Computed values

r2SCAN+SOC predicts that Sc2In2GaN5 (100) (C2/m) (d_slab = 9.2 Å) has a work function Φ of 5.2 eV.
r2SCAN predicts that a neutral Se-on-Hg antisite in Cd3HgSe2Te2 (Amm2) (vs. pure elements, 32 atoms/cell) has an E_f of 1.7 eV.